DFT results

At the PBEsol level, a neutral vacancy on the Te sublattice (V_Te) (site 2 of 3) in ordered PbSe0.375Te0.625 [Pmm2] (32-atom host supercell, chemical potentials taken from the elemental phases) shows a formation enthalpy of 1.93 eV.